DFT results

CC(C)O on Ru(10-15); rev-vdW-DF2; nearest surface Ru distance from adsorbate C 1.98 angstrom; nearest surface Ru distance from adsorbate O 1.99 angstrom; C-C bond length of the adsorbed species 1.49 angstrom; C-O bond length of the adsorbed species 1.33 angstrom